LiPdBi (space group P6_3/mmc) / r²SCAN / shear modulus G 11 GPa / modulus of elasticity 30 GPa